DFT results

We ran rev-vdW-DF2 on the reaction cyclo[CH(CH(CH3)2)CH2CH2CH(CH3)CH2CH2]* → cyclo[C(CH(CH3)2)CH2CH2CH(CH3)CH2CH2]* + H* on Ru(0001) (remark: this method missed its lab check) and found that its barrier height from the adsorbed reactant to the transition state is 0.96 eV and its transition-state energy referenced to the vapour-phase reactant is -0.14 eV.

We ran RPBE//rev-vdW-DF2 on the reaction AlH2(acac)* → AlH(acac)* + H* on Al/Rh-terminated RhAl(110) (acac: acetylacetonate) and found that its barrier height from the adsorbed reactant to the transition state is 0.11 eV and its transition-state energy referenced to the vapour-phase reactant is -2.19 eV.

We ran r2SCAN+rVV10//rev-vdW-DF2 on the reaction Al(acac)(CH3)* → Al(acac)* + CH3* on Al/Ni-terminated NiAl(110) (acac: acetylacetonate) (remark: the same calculation in rev-vdW-DF2 missed its lab check) and found that its barrier height from the adsorbed reactant to the transition state is 0.87 eV.

When the decomposition of adsorbed SiHN(C(CH₃)(NCH(CH₃)₂))(CH(CH₃)₂) to adsorbed SiN(C(CH₃)(NCH(CH₃)₂))(CH(CH₃)₂) and an adsorbed hydrogen atom on the Ni termination of δ-Ni₂Si(100) (indexed with b < a < c) is calculated with optB88-vdW//rev-vdW-DF2 (remark: the same calculation in rev-vdW-DF2 missed its lab check; the surface itself rearranges), the barrier height from the adsorbed reactant to the transition state is 0.00 eV.